[RPBE on r²SCAN geometries] Al2Cu (I4/mcm, tetragonal), platinum diffusion by exchange with a vacancy, initial configuration Pt on Al site plus V(Al), ground-state pair has Pt shifted to the Cu site (remark: not checked against measurements; activation energies built on it missed their lab check): migration energy along [001] = 0.87 eV, upper bound on the migration barrier for three-dimensional diffusion = 0.98 eV, highest saddle-point energy for solute jumps, relative to the most stable solute–vacancy pair = 0.88 eV
[DFT (PBEsol)] diffusion of the pair of substitutional Al and a vacancy on Ti sites along the Σ3 (111)[1-10] symmetric tilt grain boundary in rock-salt TiN (remark: not checked against measurements): migration barrier along [1-10] = 4.02 eV, migration barrier along [11-2] = 4.02 eV, migration barrier along the easiest direction, referenced to bulk = 0.08 eV, migration barrier in the easiest direction minus the bulk's, plus the segregation energy = 0.09 eV
[optB86b-vdW on r²SCAN geometries] WSi2 (I4/mmm, tetragonal), migration of the osmium interstitial (remark: not checked against measurements): in-plane migration barrier, (001) plane = 2.69 eV, activation energy for migration in three dimensions = 2.98 eV
[optB86b-vdW on r²SCAN geometries] Ti2CN (I41/amd), Mg migration by the interstitial mechanism, an ordered alloy (remark: not checked against measurements): migration energy along [100] = 1.08 eV, activation energy for migration in three dimensions = 1.37 eV, transition-state solution energy of Mg, highest saddle, vs. elemental bulk Mg = 9.75 eV
[PBEsol on r²SCAN geometries] Nb4N3 (I4/mmm, tetragonal), migration of the vanadium interstitial (remark: not checked against measurements): activation energy for migration in three dimensions = 2.81 eV, transition-state solution energy of V, highest saddle, vs. elemental bulk V = 7.82 eV
[DFT (r2SCAN)] TiC (Fm-3m, cubic), lanthanum diffusion by exchange with a vacancy, substituting for Ti, as a complex with a vacant Ti site (remark: not checked against measurements; a lower path may be missing; activation energies built on it missed their lab check): activation energy for migration in three dimensions = 5.16 eV
[DFT (r2SCAN)] CoSi2 (Fm-3m, cubic), bismuth diffusion by exchange with a vacancy, substituting for Si, as a complex with a vacant Si site (remark: not checked against measurements; activation energies built on it missed their lab check): activation energy for migration in three dimensions = 1.97 eV, highest saddle-point energy for solute jumps, relative to the most stable solute–vacancy pair = 1.97 eV
[DFT (PBEsol)] diffusion of the pair of substitutional Sn and a vacancy on Ni sites along the (011) twin boundary in MnP-type NiSi (remark: not checked against measurements; the defect's lowest form includes an antisite, and might come apart; a path might leave an antisite behind): migration barrier along [100] = 1.80 eV, migration barrier along [01-1] = 2.51 eV, migration barrier along the easiest direction, referenced to bulk = -0.66 eV, migration barrier in the easiest direction minus the bulk's, plus the segregation energy = -1.36 eV